DFT results

LiCo2IO6 (space group R3), +1.5% biaxial (10-10) strain at constant perpendicular cell length by GGA-PBEsol (remark: doubtful: two programs disagree under PBEsol) → energy relative to the unstrained structure 3.762 meV atom⁻¹
Sn2ZrPbO6 (space group P4mm), under an applied pressure of 5 GPa by DFT-LDA → electron band mass 0.35 m₀
Ag4Sn (space group C2/m) by r²SCAN → volume per atom 18.5 A^3/atom
LiZn2GaS4 (space group I-42m), -1.6% isotropic strain within the (100) plane by HSE → volume per atom 19.6 A^3/atom
YFeC2 (space group Cc) by GGA-PBEsol → volume per atom 11.8 A^3/atom
BaNiPb3 (space group I4mm) by SevenNet-l3i5 (machine-learned potential) → single-crystal elastic constant C44 6.84 GPa, Poisson's ratio from the Hill-averaged bulk and shear moduli 0.399, polycrystalline longitudinal elastic wave velocity vl 2.571 km/s, S-wave velocity of the polycrystalline material 1.055 km/s, θD from elastic constants 115.5 K
C13H10N4O5 (space group C2), under an applied pressure of 0.5 GPa by HSE06+D3(BJ) (remark: doubtful) → directionally averaged hole effective mass (harmonic mean) 3.097 m₀
V3GaC (space group Pm-3m) by PET-OMat-S (machine-learned potential) → volume per atom 12.6 A^3/atom